Calculated properties

γ-anhydrous borax (P-1, No. 2)
functional: r2SCAN shifted to the HSE06 gap
refractive index n at 13° from [100] (λ = 589 nm): 1.53
n (λ = 589 nm, E at 23° to b): 1.55
n (λ = 589 nm, E at 40° to c): 1.57

rubidium magnesium bismuth antimonide Rb$_2$Mg$_2$BiSb (P4mm, No. 99)
functional: r2SCAN shifted to the HSE06 gap+SOC
refractive index perpendicular to the c axis at 589 nm: 3.59
n$_c$(589 nm): 3.36

bismuth aluminum chloride BiAlCl$_6$ (P2$_1$/c, No. 14)
functional: r2SCAN shifted to the HSE06 gap+SOC
refractive index n at 34° from [100] (λ = 589 nm): 1.89
real part of the refractive index for E ∥ b at 589 nm: 1.94
n (λ = 589 nm, E at 38° to c): 1.96

SrCaAs$_2$O$_7$ (P-1, No. 2)
functional: r2SCAN shifted to the HSE06 gap
n (λ = 589 nm, E at 50° to c): 1.74
n (λ = 589 nm, E at 43° to c): 1.74
refractive index n at 29° from [100] (λ = 589 nm): 1.75